Computed values

Crystal & Symmetry & Theory & Result \\
\hline
PbBrF & P4/nmm & r2SCAN meta-GGA & ab-plane hole mass 1.1 m_0; hole effective mass along c 1.1 m_0 \\
Sr$_2$GdSbO$_6$ & P2$_1$/c & r2SCAN meta-GGA & hole effective mass along the b axis 1.6 m_0; a-axis hole effective mass 2.0 m_0; effective mass of holes along c* 17 m_0 \\